With HSE06, we obtain for monoclinic CaReN3 (C2/c, monoclinic) a calculated least direct gap of 2.96 eV and a calculated band gap with spin-orbit coupling of 2.80 eV.
With r2SCAN+rVV10, we obtain for tetragonal ordered Cd0.25Zn0.75Te (I-42m, tetragonal) a density of 5.74 g/cm³, an energy above competing phases of 6 meV/atom and a cohesive energy of 2.57 eV/atom.
With r2SCAN+rVV10, we obtain for triclinic Ag2W2O7 (P-1, triclinic) a calculated least direct gap of 1.81 eV.
With r²SCAN, we obtain for Li3Ni4Sn2 (P-3m1) (remark: the magnetic order is undecided) a magnetic moment of 0.05 μB/atom.
With r²SCAN, we obtain for orthorhombic MgZn2S3 (Cmc21, orthorhombic) a density of 3.37 g/cm³, an energy above competing phases of 17 meV/atom and a cohesive energy of 3.45 eV/atom.
Calculations on triclinic ordered Ag2Te0.5Se2.5 (P-1, triclinic) with r2SCAN+rVV10 yield a volume of 22.7 Å³/atom.
With G0W0 from r2SCAN (with r2SCAN's spin-orbit coupling added), we obtain for Ca4Ta6O19 (I23) a calculated least direct gap by G0W0 with spin-orbit coupling of 4.78 eV and a calculated excess of the least direct gap over the band gap by G0W0 with spin-orbit coupling of 0.00 eV.
With r²SCAN, we obtain for the (100) facet of tetragonal BaCu2O2 (I41/amd, tetragonal) (remark: may be polar) a surface energy of 0.86 J/m2.
With r²SCAN, we obtain for tetragonal RbNa3Li12Ge4O16 (I4/m, tetragonal) a volume of 10.9 Å³/atom.
Calculations on monoclinic SrYO (C2/m, monoclinic) with r2SCAN+rVV10 yield a calculated band gap of 0.00 eV.
Calculations on rhombohedral MgHg8Zn7O16 (R-3m, rhombohedral) with r2SCANh yield a volume of 13.4 Å³/atom.
Calculations on hexagonal La3AgSnS7 (P63, hexagonal) with HSE06 yield a calculated least direct gap of 3.06 eV and a calculated band gap with spin-orbit coupling of 2.92 eV.